{"formula": "reaction of WOCl₃F with HF to form WOCl₂F₂ and HCl in the gas phase", "xc": "r2SCAN-D4//ωB97X-D3(BJ)", "remark": "the same calculation in ωB97M-V missed its lab check on activation energies", "singlet TS enthalpy relative to isolated reactants (T = 298 K) [kJ/mol]": 6.0}
{"formula": "the gas-phase protolysis TaCp(CO)4 + HCl → TaCl(CO)4 + CpH", "xc": "r2SCAN-D4//ωB97X-D3(BJ)", "remark": "the same calculation in ωB97M-V missed its lab check on activation energies", "singlet TS enthalpy relative to isolated reactants (T = 298 K) [kJ/mol]": 136.8}